First-principles data

compound, symmetry, theory, incompressibility [GPa]
Hf3ZrN4, P63/mmc, r2SCAN, 272
Lu2PtSi3, P6/mmm, r2SCAN, 123
TaVNi, Cmcm, r2SCAN, 210
RaWS4, I41/acd, r2SCAN, 18